{"compound": "amorphous In-Ga oxide (In:Ga = 3:1)", "system": "In atom (bonded to 5 O at 2.05 to 2.19 Å), defect-free, quenched sample 3", "method": "LAK on r2SCAN geometries", "remark": "such values missed their lab check, which had only other elements; a learned potential made the glass", "quadrupole coupling C_Q of ¹¹⁵In [MHz]": 265}
{"compound": "non-crystalline In–Ga–Zn oxide with [In]:[Ga]:[Zn] = 5:1:6", "system": "In atom (bonded to 6 O; to 5 O without the defect; 2.49 Å from the defect) at interstitial H (charge -1; as a hydroxyl; nearest metals In at 2.5 Å, In at 2.6 Å, Zn at 2.6 Å, Zn at 2.7 Å and In at 2.9 Å)", "method": "r²SCAN", "remark": "such values missed their lab check, which had only other elements; a learned potential made the glass; it may ionize in a larger cell; metals trap two of the electrons, and in HSE06 such forms are almost never as stable as charge +1; includes a lasting rearrangement of the glass", "quadrupole coupling C_Q of ¹¹⁵In [MHz]": 153, "field-gradient asymmetry η": 0.80}
{"compound": "a-In-Zn-O (cation ratio In:Zn = 1:2)", "system": "In atom (bonded to 6 O; 2.78 Å from the defect) at interstitial H (charge -1; as a hydroxyl; nearest metals Zn at 2.4 Å, In at 2.4 Å, In at 2.8 Å, Zn at 3.0 Å and In at 3.0 Å)", "method": "LAK on r2SCAN geometries", "remark": "such values missed their lab check, which had only other elements; a learned potential made the glass; it may ionize in a larger cell; metals trap two of the electrons, and in HSE06 such forms are almost never as stable as charge +1", "quadrupole coupling C_Q of ¹¹⁵In [MHz]": -147}
{"compound": "a-InGaZnO₄ (cooling rate 3 K/ps)", "system": "In atom (bonded to 6 O at 2.05 to 2.56 Å), quenched structure 2, no defects", "method": "LAK on r2SCAN geometries", "remark": "such values missed their lab check, which had only other elements; a learned potential made the glass", "quadrupole coupling C_Q of ¹¹⁵In [MHz]": 313}